Relaxed structures from a DFT study of interstitial C at the Si core of the 90° Shockley partial in SiC (F-43m)

They can include metastable forms and reference structures, such as a clean host or a free molecule. Learned potentials proposed many of the starting structures, and made any amorphous part.

The defect in the dipole's cell (C289Si288, charge -1, net moment 1 μB), relaxed in r2SCAN:
577
Lattice="15.0888 -15.1411 0.0158 16.9147 15.1411 -0.0209 0 0 12.3218" pbc="T T T"
C 12.056 -10.413 0.011
Si 19.156 -9.76 0.015
C 8.441 -7.883 0.017
C 13.824 -7.883 0.01
C 19.14 -7.881 0.013
Si 15.61 -7.257 0.008
Si 20.906 -7.256 0.014
Si 10.236 -7.228 0.021
C 15.644 -5.367 0.007
C 20.926 -5.383 0.012
C 10.259 -5.311 0.03
Si 22.699 -4.789 0.024
Si 6.593 -4.698 0.007
Si 12.082 -4.703 0.019
Si 17.432 -4.74 0.005
C 22.753 -2.903 0.023
C 27.844 -2.915 0.003
C 12.182 -2.818 0.027
Si 14.027 -2.189 0.011
Si 8.303 -2.118 0.011
C 14.326 -0.313 0.004
Si 10.835 0.495 0.016
C 16.295 2.209 -0.005
C 27.272 2.158 0.001
C 11.078 2.352 0.011
Si 7.593 2.947 0.002
Si 12.829 2.889 0.008
C 18.16 4.729 -0.002
C 23.552 4.679 0.025
C 7.579 4.804 -0.006
C 12.873 4.763 0.008
Si 19.953 5.349 0.001
Si 25.354 5.332 0.002
Si 9.346 5.399 -0.001
Si 14.632 5.374 0.003
C 19.965 7.247 -0.002
C 9.339 7.253 0.002
C 14.636 7.254 0.005
Si 11.104 7.855 0.022
Si 16.399 7.884 -0.003
Si 21.753 7.882 0.003
C 11.08 9.719 0.047
C 16.357 9.771 -0.01
C 21.723 9.781 -0.009
Si 12.826 10.356 0.003
Si 18.12 10.403 -0.016
Si 23.548 2.753 0.061
Si 24.522 -2.325 0.167
C 25.058 -0.501 0.6
C 26.591 -0.493 1.309
C 13.057 -12.936 1.54
Si 14.822 -12.3 1.542
C 14.742 -10.409 1.547
C 20.042 -10.397 1.547
Si 16.512 -9.779 1.548
C 16.493 -7.89 1.548
C 18.293 -5.376 1.548
C 7.532 -5.31 1.549
Si 14.771 -4.729 1.549
C 20.15 -2.874 1.541
C 3.778 -2.849 1.535
C 14.883 -2.841 1.548
Si 5.544 -2.188 1.529
Si 16.699 -2.208 1.538
C 22.175 -0.385 1.487
C 5.232 -0.304 1.504
C 11.712 -0.277 1.536
C 16.961 -0.323 1.52
Si 3.456 0.32 1.515
Si 13.492 0.329 1.538
Si 18.773 0.305 1.495
Si 30.182 0.311 1.498
Si 8.691 0.474 1.459
C 3.27 2.213 1.524
C 13.67 2.223 1.54
C 18.97 2.194 1.526
C 8.46 2.357 1.523
Si 26.272 2.728 1.548
Si 15.439 2.845 1.536
Si 20.8 2.799 1.531
Si 5.013 2.86 1.525
Si 10.214 2.957 1.534
C 15.504 4.736 1.541
C 20.849 4.702 1.54
C 26.246 4.667 1.537
C 10.224 4.813 1.542
Si 6.702 5.399 1.532
Si 11.996 5.387 1.547
Si 17.278 5.362 1.538
C 22.663 7.242 1.546
C 17.287 7.252 1.538
Si 13.75 7.875 1.546
Si 19.063 7.878 1.536
C 13.712 9.752 1.546
C 19.022 9.77 1.528
Si 15.46 10.395 1.532
Si 20.797 10.404 1.527
C 15.369 12.281 1.516
Si 17.108 12.927 1.51
C 16.902 14.819 1.495
Si 11.132 -9.799 1.553
C 11.128 -7.882 1.557
C 21.775 -7.883 1.551
Si 12.93 -7.25 1.552
Si 18.265 -7.26 1.551
Si 23.546 -7.293 1.557
Si 7.541 -7.235 1.556
C 12.964 -5.353 1.555
C 23.541 -5.444 1.562
Si 20.067 -4.759 1.551
Si 25.29 -4.838 1.625
Si 9.34 -4.624 1.552
C 9.336 -2.66 1.553
Si 21.924 -2.276 1.553
Si 26.964 -2.329 1.55
Si 11.303 -2.114 1.55
Si 22.655 5.323 1.564
C 11.992 7.252 1.557
C 25.262 -2.994 1.712
C 24.388 2.105 1.653
Si 23.922 0.23 1.865
C 7.802 -0.278 2.974
C 29.279 -0.337 2.996
Si 6.069 0.343 3.039
Si 21.345 0.264 3.018
Si 27.403 0.264 2.955
Si 7.596 2.954 3.044
Si 14.463 12.915 3.048
C 15.723 -12.933 3.08
Si 17.478 -12.3 3.081
C 12.052 -10.42 3.088
C 17.402 -10.413 3.086
Si 13.837 -9.782 3.086
Si 19.161 -9.78 3.088
C 8.439 -7.885 3.097
C 13.823 -7.887 3.089
C 19.136 -7.903 3.09
Si 15.609 -7.258 3.087
Si 20.898 -7.284 3.094
Si 10.23 -7.219 3.092
C 15.645 -5.369 3.087
C 20.904 -5.424 3.092
C 10.245 -5.286 3.091
Si 22.669 -4.85 3.096
Si 6.589 -4.704 3.087
Si 12.073 -4.691 3.089
Si 17.431 -4.74 3.086
C 22.676 -3.023 3.09
C 17.537 -2.853 3.081
C 27.846 -2.903 3.097
C 6.502 -2.818 3.075
C 12.158 -2.802 3.088
Si 2.855 -2.212 3.075
Si 14.019 -2.184 3.082
Si 19.326 -2.228 3.078
Si 8.289 -2.106 3.076
C 2.631 -0.321 3.063
C 14.325 -0.307 3.079
C 19.554 -0.34 3.056
Si 0.83 0.316 3.057
Si 16.117 0.32 3.069
Si 10.914 0.517 3.057
C 5.891 2.237 3.062
C 16.296 2.209 3.077
C 21.664 2.152 3.094
C 27.246 2.163 3.06
C 11.1 2.373 3.061
Si 18.091 2.834 3.071
Si 29.036 2.82 3.055
Si 12.845 2.906 3.072
C 18.16 4.726 3.077
C 23.548 4.677 3.126
C 7.58 4.808 3.071
C 12.879 4.776 3.086
Si 19.953 5.344 3.08
Si 25.353 5.329 3.085
Si 9.347 5.405 3.081
Si 14.637 5.379 3.081
C 19.963 7.243 3.077
C 9.338 7.258 3.088
C 14.637 7.257 3.084
Si 11.108 7.849 3.104
Si 16.398 7.884 3.078
Si 21.751 7.877 3.082
C 11.089 9.702 3.129
C 16.356 9.77 3.073
C 21.718 9.776 3.071
Si 12.825 10.358 3.092
Si 18.117 10.4 3.068
C 18.015 12.289 3.055
Si 23.536 2.754 3.182
Si 24.356 -2.351 3.265
C 23.848 -0.517 3.728
Si 8.873 0.583 4.143
C 22.31 -0.506 4.403
C 26.736 -0.381 4.541
C 13.04 -12.939 4.614
Si 14.813 -12.303 4.617
C 14.737 -10.412 4.625
C 20.047 -10.4 4.626
Si 11.15 -9.775 4.629
Si 16.509 -9.781 4.624
C 11.136 -7.865 4.628
C 16.49 -7.894 4.627
C 21.781 -7.893 4.639
Si 18.262 -7.265 4.626
Si 23.548 -7.291 4.648
Si 7.539 -7.237 4.638
Si 12.933 -7.241 4.627
C 18.288 -5.385 4.626
C 23.543 -5.433 4.649
C 7.529 -5.313 4.629
C 12.965 -5.346 4.625
Si 20.061 -4.774 4.628
Si 14.771 -4.727 4.625
Si 9.333 -4.628 4.627
C 20.137 -2.899 4.621
C 3.787 -2.845 4.621
C 14.88 -2.838 4.621
C 9.322 -2.661 4.628
Si 21.907 -2.333 4.611
Si 26.958 -2.274 4.628
Si 5.561 -2.192 4.617
Si 16.695 -2.206 4.619
Si 11.295 -2.109 4.62
C 5.282 -0.306 4.6
C 11.719 -0.257 4.615
C 16.943 -0.321 4.616
Si 3.473 0.32 4.604
Si 13.49 0.336 4.614
Si 18.745 0.309 4.601
Si 30.149 0.308 4.556
C 3.279 2.212 4.604
C 13.655 2.228 4.621
C 18.955 2.199 4.616
C 8.479 2.357 4.558
Si 15.432 2.846 4.619
Si 20.779 2.813 4.619
Si 26.342 2.807 4.633
Si 5.021 2.858 4.603
Si 10.23 2.962 4.602
C 15.501 4.736 4.622
C 20.841 4.712 4.625
C 26.281 4.712 4.62
C 10.233 4.809 4.624
Si 22.648 5.334 4.647
Si 6.712 5.382 4.621
Si 11.999 5.386 4.628
Si 17.277 5.36 4.619
C 11.992 7.248 4.642
C 22.659 7.248 4.628
C 17.287 7.251 4.619
Si 13.75 7.87 4.626
Si 19.064 7.876 4.617
C 13.714 9.744 4.626
C 19.024 9.77 4.61
Si 15.458 10.394 4.612
Si 20.801 10.404 4.61
C 15.363 12.283 4.595
Si 17.101 12.926 4.591
C 16.875 14.818 4.558
Si 25.299 -4.83 4.685
C 25.277 -2.977 4.738
C 24.561 2.14 4.737
Si 24.991 0.257 4.949
C 9.142 -0.033 5.825
Si 21.518 0.255 6.046
C 2.602 -0.32 6.124
C 19.643 -0.343 6.099
C 29.361 -0.341 6.115
Si 0.808 0.316 6.125
Si 27.568 0.263 6.075
Si 6.096 0.358 6.138
C 5.891 2.242 6.146
C 21.696 2.153 6.136
Si 29.047 2.832 6.148
Si 18.118 10.4 6.149
C 18.017 12.289 6.137
Si 14.467 12.905 6.136
C 15.715 -12.931 6.154
Si 17.471 -12.295 6.153
C 12.055 -10.412 6.169
C 17.401 -10.407 6.161
Si 13.839 -9.777 6.167
Si 19.159 -9.764 6.158
C 8.441 -7.882 6.178
C 13.823 -7.882 6.168
C 19.141 -7.885 6.164
Si 15.609 -7.257 6.166
Si 20.909 -7.265 6.173
Si 10.234 -7.224 6.167
C 15.643 -5.367 6.166
C 20.927 -5.389 6.172
C 10.253 -5.302 6.16
Si 22.698 -4.792 6.186
Si 6.599 -4.697 6.17
Si 12.077 -4.698 6.161
Si 17.431 -4.74 6.164
C 17.54 -2.851 6.158
C 22.752 -2.905 6.185
C 27.842 -2.918 6.165
C 6.526 -2.804 6.163
C 12.17 -2.806 6.153
Si 2.859 -2.208 6.157
Si 14.024 -2.189 6.157
Si 19.337 -2.226 6.152
Si 8.352 -2.136 6.234
C 14.307 -0.308 6.163
Si 16.101 0.319 6.154
Si 10.896 0.419 6.155
C 16.286 2.209 6.161
C 27.271 2.158 6.161
C 11.034 2.291 6.16
Si 18.084 2.837 6.155
Si 23.548 2.753 6.223
Si 7.623 2.878 6.151
Si 12.805 2.872 6.162
C 12.858 4.747 6.168
C 18.157 4.729 6.161
C 23.552 4.679 6.188
C 7.595 4.755 6.158
Si 19.952 5.349 6.164
Si 25.353 5.332 6.164
Si 9.35 5.379 6.168
Si 14.624 5.365 6.164
C 9.34 7.237 6.171
C 14.63 7.246 6.166
C 19.965 7.247 6.16
Si 11.103 7.848 6.185
Si 16.395 7.879 6.159
Si 21.754 7.882 6.165
C 11.079 9.713 6.21
C 16.355 9.767 6.154
C 21.726 9.784 6.154
Si 12.824 10.352 6.165
Si 24.522 -2.326 6.329
C 7.881 -0.291 6.53
C 25.058 -0.502 6.761
C 26.591 -0.494 7.471
C 22.176 -0.385 7.648
C 5.2 -0.278 7.643
C 13.056 -12.935 7.699
Si 14.821 -12.298 7.699
C 14.742 -10.408 7.705
C 20.036 -10.374 7.694
Si 11.132 -9.797 7.711
Si 16.513 -9.777 7.704
C 11.126 -7.877 7.711
C 16.492 -7.89 7.706
C 21.779 -7.894 7.71
Si 18.265 -7.261 7.706
Si 23.546 -7.297 7.719
Si 7.544 -7.231 7.721
Si 12.928 -7.248 7.708
C 18.292 -5.378 7.705
C 23.54 -5.448 7.723
C 7.548 -5.302 7.71
C 12.96 -5.348 7.706
Si 20.066 -4.759 7.709
Si 9.367 -4.661 7.708
Si 14.768 -4.729 7.705
C 20.15 -2.874 7.7
C 3.807 -2.831 7.705
C 14.878 -2.839 7.701
C 9.422 -2.747 7.702
Si 21.924 -2.276 7.714
Si 26.963 -2.331 7.712
Si 11.314 -2.155 7.693
Si 16.697 -2.208 7.696
Si 5.585 -2.144 7.702
C 11.661 -0.282 7.697
C 16.958 -0.324 7.679
Si 3.436 0.326 7.659
Si 13.47 0.331 7.698
Si 18.772 0.305 7.655
Si 30.178 0.311 7.659
C 3.261 2.22 7.674
C 13.639 2.218 7.704
C 18.969 2.195 7.687
Si 26.273 2.728 7.709
Si 15.422 2.842 7.7
Si 20.8 2.8 7.692
Si 4.989 2.899 7.672
Si 10.185 2.882 7.723
C 15.494 4.731 7.703
C 20.85 4.705 7.702
C 26.246 4.667 7.698
C 10.215 4.756 7.712
Si 22.656 5.326 7.726
Si 6.708 5.384 7.69
Si 11.981 5.36 7.712
Si 17.273 5.361 7.7
C 11.984 7.231 7.72
C 22.667 7.249 7.708
C 17.287 7.252 7.7
Si 13.742 7.863 7.708
Si 19.067 7.884 7.698
C 13.709 9.743 7.708
C 19.033 9.777 7.691
Si 15.457 10.39 7.694
Si 20.813 10.421 7.691
C 15.365 12.277 7.678
Si 17.104 12.926 7.673
C 16.894 14.819 7.655
Si 25.289 -4.841 7.787
C 24.389 2.105 7.814
C 8.429 2.301 7.75
C 25.262 -2.996 7.874
Si 23.923 0.23 8.026
Si 8.082 0.512 8.188
Si 27.404 0.265 9.116
C 15.718 -12.929 9.238
Si 17.472 -12.293 9.239
C 12.052 -10.417 9.248
C 17.4 -10.408 9.245
Si 13.837 -9.78 9.246
Si 19.156 -9.768 9.247
C 13.822 -7.884 9.248
C 19.134 -7.895 9.248
Si 15.609 -7.258 9.247
Si 20.897 -7.28 9.249
C 15.642 -5.368 9.247
C 20.903 -5.421 9.249
Si 17.43 -4.742 9.246
Si 6.651 -4.635 9.25
C 22.676 -3.022 9.25
C 17.534 -2.854 9.24
C 12.17 -2.809 9.249
C 6.645 -2.669 9.24
Si 2.863 -2.202 9.234
Si 14.024 -2.189 9.246
Si 19.325 -2.228 9.237
C 2.621 -0.311 9.215
C 14.31 -0.309 9.234
C 19.555 -0.34 9.215
C 29.278 -0.336 9.159
Si 0.824 0.319 9.214
Si 16.112 0.318 9.225
Si 21.345 0.265 9.178
Si 5.996 0.505 9.153
C 16.291 2.208 9.234
C 27.247 2.164 9.22
C 5.811 2.36 9.234
Si 18.09 2.835 9.231
Si 29.036 2.822 9.215
C 18.162 4.731 9.237
C 7.577 4.814 9.249
Si 25.354 5.329 9.246
Si 9.345 5.394 9.246
Si 14.619 5.358 9.245
Si 19.958 5.354 9.24
C 14.628 7.241 9.246
C 9.339 7.25 9.247
C 19.976 7.26 9.238
Si 16.394 7.878 9.239
Si 21.771 7.903 9.243
C 16.356 9.766 9.233
C 21.76 9.826 9.232
Si 18.12 10.403 9.228
C 18.02 12.292 9.215
Si 14.461 12.915 9.209
C 8.442 -7.885 9.258
Si 10.236 -7.227 9.257
C 10.256 -5.307 9.26
Si 22.668 -4.848 9.255
Si 12.079 -4.701 9.252
C 27.845 -2.905 9.258
Si 8.613 -2.105 9.287
Si 10.909 0.342 9.274
C 11.026 2.233 9.26
C 21.665 2.153 9.254
Si 12.795 2.849 9.252
Si 23.537 2.755 9.343
Si 7.567 2.966 9.267
C 12.85 4.732 9.251
C 23.549 4.679 9.287
Si 11.106 7.843 9.265
C 11.089 9.697 9.29
Si 12.823 10.355 9.253
Si 24.356 -2.35 9.426
C 9.152 -0.295 9.396
C 23.848 -0.516 9.889
C 22.31 -0.505 10.563
C 26.736 -0.38 10.702
C 5.28 -0.263 10.719
Si 3.468 0.335 10.748
Si 30.152 0.309 10.718
Si 17.103 12.928 10.748
C 16.88 14.821 10.722
C 13.041 -12.938 10.776
Si 14.814 -12.301 10.779
C 14.737 -10.411 10.786
C 20.033 -10.367 10.801
Si 11.151 -9.776 10.793
Si 16.51 -9.78 10.787
C 11.138 -7.867 10.797
C 16.49 -7.893 10.789
C 21.775 -7.873 10.796
Si 18.262 -7.265 10.79
Si 23.547 -7.283 10.803
Si 7.543 -7.231 10.797
Si 12.934 -7.243 10.792
C 18.288 -5.384 10.788
C 23.543 -5.428 10.807
C 7.547 -5.302 10.794
C 12.966 -5.347 10.793
Si 20.06 -4.773 10.787
Si 25.299 -4.827 10.844
Si 9.365 -4.658 10.821
Si 14.771 -4.727 10.789
C 20.136 -2.898 10.781
C 3.813 -2.824 10.77
C 14.88 -2.839 10.787
Si 21.906 -2.332 10.771
Si 26.959 -2.273 10.788
Si 16.695 -2.207 10.781
Si 5.596 -2.143 10.759
Si 11.338 -2.141 10.82
C 11.735 -0.294 10.816
C 16.942 -0.322 10.772
Si 13.489 0.322 10.797
Si 18.745 0.31 10.758
C 3.259 2.224 10.77
C 13.655 2.217 10.787
C 18.956 2.2 10.774
C 8.447 2.346 10.794
Si 15.431 2.842 10.778
Si 20.78 2.815 10.778
Si 26.343 2.807 10.794
Si 4.982 2.903 10.786
Si 10.208 2.933 10.795
C 15.5 4.733 10.782
C 20.843 4.716 10.785
C 26.282 4.711 10.781
C 10.225 4.792 10.781
Si 22.65 5.338 10.807
Si 6.699 5.41 10.785
Si 11.992 5.375 10.793
Si 17.278 5.361 10.778
C 11.99 7.241 10.802
C 17.29 7.253 10.778
C 22.664 7.255 10.788
Si 13.748 7.866 10.788
Si 19.07 7.884 10.777
C 13.714 9.742 10.786
C 19.035 9.78 10.768
Si 15.458 10.394 10.771
Si 20.815 10.424 10.768
C 15.363 12.284 10.754
C 25.277 -2.975 10.898
C 9.409 -2.745 10.86
C 24.562 2.14 10.898
Si 8.812 0.528 11.034
Si 24.991 0.258 11.11
Si 21.517 0.255 12.206
Si 27.57 0.263 12.236
C 15.714 -12.931 12.32
Si 17.468 -12.295 12.325
C 17.399 -10.406 12.329
Si 13.84 -9.778 12.33
C 17.54 -2.85 12.321
C 6.51 -2.811 12.317
Si 2.862 -2.206 12.308
Si 19.337 -2.226 12.313
C 2.625 -0.316 12.288
C 7.791 -0.284 12.3
C 19.641 -0.343 12.258
C 29.363 -0.339 12.277
Si 0.819 0.317 12.289
Si 16.108 0.32 12.314
Si 6.063 0.356 12.289
C 5.881 2.248 12.304
C 21.696 2.153 12.295
Si 18.088 2.838 12.313
Si 29.048 2.831 12.31
C 18.019 12.293 12.29
Si 14.469 12.907 12.296
